[r2SCAN+rVV10] monoclinic Ag2(SO4)F (C2): density of states at the Fermi energy = 0.63 per eV per atom
[DFT (r2SCAN)] BaCo6As4 (I4/mmm): density of states at the Fermi energy = 0.43 per eV per atom
[DFT (r2SCAN)] orthorhombic ordered CuIn1.5Ga4.5 (Immm): density of states at the Fermi energy = 0.34 per eV per atom
[DFT (r2SCAN)] tetragonal HfPt5Si (P4/mmm): density of states at the Fermi energy = 0.15 per eV per atom
[DFT (r2SCAN)] rhombohedral ScRh4Zn3 (R-3m): density of states at the Fermi energy = 0.43 per eV per atom
[r2SCAN+rVV10] trigonal Y2PCl2 (P-3m1): density of states at the Fermi energy = 0.24 per eV per atom
[DFT (r2SCAN)] tetragonal La5PdIn4 (P4/mmm): density of states at the Fermi energy = 0.72 per eV per atom
[DFT (r2SCAN)] LaHfCu (P4/nmm): density of states at the Fermi energy = 0.88 per eV per atom
[r2SCAN+U] trigonal BaNbV2O8 (P-3m1): density of states at the Fermi energy = 0.15 per eV per atom
[r2SCAN+rVV10] LaZrSb (I4/mmm): density of states at the Fermi energy = 0.76 per eV per atom
[DFT (r2SCAN)] Ni6RhZn (Fmmm): density of states at the Fermi energy = 0.83 per eV per atom
[DFT (r2SCAN)] B2 DyCd: density of states at the Fermi energy = 0.93 per eV per atom
[DFT (r2SCAN)] Hf2Zn2Al (P4/mbm): density of states at the Fermi energy = 0.46 per eV per atom
[r2SCAN+rVV10] orthorhombic La5Sn2Se2 (Cmce): density of states at the Fermi energy = 0.65 per eV per atom
[DFT (r2SCAN)] ZrTa14Nb (Cmmm): density of states at the Fermi energy = 1.35 per eV per atom
[DFT (r2SCAN)] Sr3Pd2Ga2 (Pbcm): density of states at the Fermi energy = 0.58 per eV per atom
[DFT (r2SCAN)] tetragonal NiAgAu (P4/nmm): density of states at the Fermi energy = 0.62 per eV per atom
[DFT (r2SCAN)] PtAuSn6 (C2/m): density of states at the Fermi energy = 0.50 per eV per atom
[DFT (r2SCAN)] tetragonal MoIr (P4/mmm): density of states at the Fermi energy = 0.45 per eV per atom
[DFT (r2SCAN)] B2 ScCd: density of states at the Fermi energy = 0.81 per eV per atom
[DFT (r2SCAN)] tetragonal LaPdGa3 (I-4m2): density of states at the Fermi energy = 0.38 per eV per atom
[DFT (r2SCAN)] orthorhombic In7Sn5 (Pmm2): density of states at the Fermi energy = 0.47 per eV per atom
[DFT (r2SCAN)] hexagonal Zr3Ir2PtAl3 (P-62m): density of states at the Fermi energy = 0.41 per eV per atom
[DFT (r2SCAN)] VNi6Rh2 (C2/m): density of states at the Fermi energy = 0.82 per eV per atom
[r2SCAN+rVV10] 4Ha-TaSe2: density of states at the Fermi energy = 0.45 per eV per atom
[DFT (r2SCAN)] YSc2GaO (P4/mmm): density of states at the Fermi energy = 0.67 per eV per atom
[r2SCAN+U+rVV10] monoclinic In2CrF4 (P2/m): density of states at the Fermi energy = 0.12 per eV per atom
[DFT (r2SCAN)] monoclinic RhPt3B2 (C2/m): density of states at the Fermi energy = 0.35 per eV per atom
[DFT (r2SCAN)] cubic ZrCoCuIn (F-43m): density of states at the Fermi energy = 0.38 per eV per atom
[DFT (r2SCAN)] Y5Sn3 (I4/mcm): density of states at the Fermi energy = 0.52 per eV per atom
[r2SCAN+rVV10] tetragonal LaYRu (I4mm): density of states at the Fermi energy = 0.47 per eV per atom
[DFT (r2SCAN)] cubic ZrFe4Sb (F-43m): density of states at the Fermi energy = 0.21 per eV per atom